{"compound": "Fe3Sn", "space_group": "Fm-3m", "method": "PBE", "formation energy from the elements [eV/atom]": 0.1}